Computed values

[r²SCAN with HSE06 band edges] triclinic WO3, Ta(W), site multiplicity 2, Wyckoff letter i, coordinates 0.25, 0.53, 0.72: unpaired electrons (charge +2) = 1, unpaired electrons (charge +1) = 0.00, unpaired electrons (charge -1) = 0.00
[r²SCAN with HSE06 band edges] monazite-type BiAsO4, As(i): unpaired electrons (charge +5) = 0.00, unpaired electrons (charge +3) = 0.00, unpaired electrons (charge +1) = 0.00, unpaired electrons (charge 0) = 1, unpaired electrons (charge -1) = 0.00
[r²SCAN with HSE06 band edges] rock-salt CaS [Fm-3m], Ca vacancy: unpaired electrons (charge +2) = 0.00, unpaired electrons (charge -1) = 1, unpaired electrons (charge -2) = 0.00
[r²SCAN with HSE06 band edges] X2-Lu2SiO5 [C2/c], Lu(i): unpaired electrons (charge +3) = 0.00, unpaired electrons (charge +2) = 1, unpaired electrons (charge 0) = 1, unpaired electrons (charge -1) = 2
[r²SCAN+rVV10 with HSE06 band edges] 1T-HfS2 [P-3m1], Ti on Hf's site: unpaired electrons (charge 0) = 0.00, unpaired electrons (charge -1) = 1
[r²SCAN+rVV10 with HSE06 band edges] SnBaS3 [Pnma], H(i) (remark: further charges may be stable): unpaired electrons (charge +1) = 0.00, unpaired electrons (charge 0) = 1
[r²SCAN with HSE06 band edges] BiMg2O6P [Pnma], Pb(Bi): unpaired electrons (charge +1) = 0.00, unpaired electrons (charge 0) = 1, unpaired electrons (charge -1) = 0.00
[r²SCAN with HSE06 band edges] Ga2SrO4 [P2_1/c], Ga(Sr), at (0.22, 0.61, 0.23) on a 4e lattice site: unpaired electrons (charge +1) = 0.00, unpaired electrons (charge 0) = 1, unpaired electrons (charge -1) = 0.00
[r²SCAN with HSE06 band edges] AgAlSeS [Cc], Se vacancy: unpaired electrons (charge +2) = 0.00, unpaired electrons (charge 0) = 0.00, unpaired electrons (charge -1) = 1
[r²SCAN with HSE06 band edges] Bi2Mo3O12 [P21/c], Mo vacancy, site 4e at 0.26 0.13 0.8: unpaired electrons (charge +3) = 1, unpaired electrons (charge +2) = 0.00, unpaired electrons (charge +1) = 1, unpaired electrons (charge 0) = 0.00, unpaired electrons (charge -1) = 1, unpaired electrons (charge -2) = 2
[r²SCAN+rVV10 with HSE06 band edges] Cd4MgTe5 [R3m], Cr(Mg): unpaired electrons (charge +1) = 3, unpaired electrons (charge 0) = 4, unpaired electrons (charge -1) = 5
[r²SCAN with HSE06 band edges] spinel In2MgS4, F(S) (remark: further charges may be stable): unpaired electrons (charge +1) = 0.00, unpaired electrons (charge 0) = 1
[r²SCAN with HSE06 band edges] Sc2C3N6 [R-3c], Si(N) (remark: further charges may be stable): unpaired electrons (charge +3) = 0.00, unpaired electrons (charge +1) = 0.00, unpaired electrons (charge 0) = 1, unpaired electrons (charge -1) = 0.00
[r²SCAN with HSE06 band edges] Ag3BO3 [R-3c], Vac(Ag) (remark: further charges may be stable): unpaired electrons (charge 0) = 1, unpaired electrons (charge -1) = 0.00
[r²SCAN+rVV10 with HSE06 band edges] ScI3 [R-3], Se(I): unpaired electrons (charge +1) = 0.00, unpaired electrons (charge 0) = 1, unpaired electrons (charge -1) = 0.00
[r²SCAN with HSE06 band edges] Al2Ga3P3S3 [Pmm2], Vac(P), on the 1c site with fractional coordinates (0.5, 0, 0.74) (remark: further charges may be stable): unpaired electrons (charge +3) = 0.00, unpaired electrons (charge +1) = 0.00, unpaired electrons (charge 0) = 1, unpaired electrons (charge -1) = 0.00, unpaired electrons (charge -3) = 0.00